ZrVCSi [P-3m1] by PET-OMAD-S (machine-learned potential) => bulk modulus B 172 GPa